Calculated properties

CaY2Cu2Au in I4mm by MACE-MPA-0 (machine-learned potential) => formation enthalpy -0.41 eV/atom
lanthanum nickel borocarbide in I4/mmm by LDA => formation enthalpy -0.48 eV/atom
Rb2CdF4 in I4/mmm by GGA-PBEsol => formation enthalpy -2.51 eV/atom
CoIn2SnBi in P3m1 by PET-OMat-S (machine-learned potential) => formation enthalpy 0.18 eV/atom